According to r²SCAN+SOC, CuSbSe (space group Pnma, no. 62) has a calculated bandgap of 0.00 eV.